DFT results

| compound | symmetry | theory | net magnetization after relaxing the spin orientations [T] | resultant moment per magnetic site with spin orientations relaxed [Bohr magnetons] |
|---|---|---|---|---|
| Fe3(PO4)(OH)6·3H2O | R3m, rhombohedral | r2SCAN+U+rVV10 | 0.00 | 0.00 |
| MnTiN2 | P6_3mc, hexagonal | r2SCAN | 0.00 | 0.00 |